Calculated properties

Compound	Method	Remark	Minimum thermal conductivity κ_min at 300 K from the Cahill model [W/m-K]	Cahill-Pohl lower limit to the thermal conductivity at high T [W/m-K]	Longitudinal sound velocity vl [km s⁻¹]	Transverse speed of sound [km s⁻¹]
amorphous Sc2O3	r²SCAN+rVV10	a learned potential made the glass	1.2	1.5	7.16	3.74
amorphous Zr–Si–O (17.7 at.% Zr, 15.7 at.% Si and 66.7 at.% O)	r²SCAN+rVV10	a learned potential made the glass	0.98	1.1	5.32	2.98
amorphous SiC:H (76 at.% Si, 6 at.% C and 18 at.% H, 2.363 g/cm3)	r²SCAN+rVV10	a learned potential made the glass; the alloy has partly unmixed	1.2	1.4	7.63	4.27
amorphous Nb66Ti21Ta13 oxide	r²SCAN+rVV10	a learned potential made the glass	0.85	0.93	4.65	2.56
amorphous In–Si–W–O (16.9 at.% In, 10.2 at.% Si, 6.8 at.% W and 66.1 at.% O)	r²SCAN+rVV10	a learned potential made the glass	0.78	0.84	4.21	2.20
amorphous Sb57S43	r²SCAN+rVV10	a learned potential made the glass; its conductivities tend to be high	0.31	0.32	2.56	1.40
amorphous GeSeS (atomic ratio Ge:Se:S = 43:40:17)	r²SCAN+rVV10	a learned potential made the glass; its conductivities tend to be high	0.35	0.36	2.75	1.53
amorphous Zr–Si–Sr–O (26.1 at.% Zr, 5.2 at.% Si, 3.1 at.% Sr and 65.6 at.% O)	r²SCAN+rVV10	a learned potential made the glass	1.0	1.2	5.65	3.01
amorphous Ge32Se39Te29	r²SCAN+rVV10	a learned potential made the glass; its conductivities tend to be high	0.26	0.26	2.24	1.23